Simulation summary

Ba5Mg4In4 (space group P-1), neutral Ba vacancy defect (Vac_Ba) (4-fold site), 26-atom simulation cell
functional: r2SCAN
mean radial displacement of the defect's first coordination shell (positive outward): 0.355 angstrom
maximum atomic displacement in the host lattice: 0.424 angstrom

Zr2WMoC4 (space group P2/m), neutral Zr on the Mo site (Zr_Mo), 32-atom simulation cell
functional: r2SCAN
mean radial displacement of the defect's first coordination shell (positive outward): 0.043 angstrom
maximum atomic displacement in the host lattice: 0.066 angstrom

In4Ga2P5As (space group Pm), neutral In vacancy defect (Vac_In) (site 1 of 4), 24-atom simulation cell
functional: r2SCAN
mean radial displacement of the defect's first coordination shell (positive outward): -0.247 angstrom
maximum atomic displacement in the host lattice: 0.358 angstrom

Ti2CuAl3 (space group P63/mmc), neutral Al vacancy defect (Vac_Al), 36-atom simulation cell
functional: r2SCAN
mean radial displacement of the defect's first coordination shell (positive outward): -0.025 angstrom
maximum atomic displacement in the host lattice: 0.175 angstrom

Sr2Pd4Zn3In (space group P-4m2), neutral Sr vacancy, 30-atom cell
functional: r2SCAN
mean radial displacement of the defect's first coordination shell (positive outward): -0.022 angstrom
maximum atomic displacement in the host lattice: 0.112 angstrom

Hf2PtAl2 (space group P4/mbm), neutral Hf on the Pt site (Hf_Pt), 40-atom simulation cell
functional: r2SCAN
mean radial displacement of the defect's first coordination shell (positive outward): 0.160 angstrom
maximum atomic displacement in the host lattice: 0.332 angstrom

In2Ga8P5Sb5 (space group Cm), neutral P on the In site (P_In) (next to 2 P and 2 Sb), 40-atom simulation cell
functional: r2SCAN
mean radial displacement of the defect's first coordination shell (positive outward): -0.085 angstrom
maximum atomic displacement in the host lattice: 0.265 angstrom

TiSn3S6Se2 (space group R-3m), neutral S vacancy, 24-atom cell
functional: r2SCAN
mean radial displacement of the defect's first coordination shell (positive outward): 0.171 angstrom
maximum atomic displacement in the host lattice: 0.527 angstrom

Ti3Cu3S8 (space group R-3m), neutral Ti on the Cu site (Ti_Cu) (4-fold site), 28-atom simulation cell
functional: r2SCAN
mean radial displacement of the defect's first coordination shell (positive outward): 0.021 angstrom
maximum atomic displacement in the host lattice: 0.224 angstrom

MnCo2Si (space group P4/mmm), neutral Si vacancy defect (Vac_Si), 32-atom simulation cell
functional: r2SCAN
mean radial displacement of the defect's first coordination shell (positive outward): 0.004 angstrom
maximum atomic displacement in the host lattice: 0.088 angstrom

Hf4SnC2As (space group P-6m2), neutral C vacancy, 32-atom cell
functional: r2SCAN
mean radial displacement of the defect's first coordination shell (positive outward): 0.069 angstrom
maximum atomic displacement in the host lattice: 0.072 angstrom

U4Re7Si6 (space group Im-3m), neutral Si vacancy defect (Vac_Si), 34-atom simulation cell
functional: r2SCAN
mean radial displacement of the defect's first coordination shell (positive outward): 0.020 angstrom
maximum atomic displacement in the host lattice: 0.147 angstrom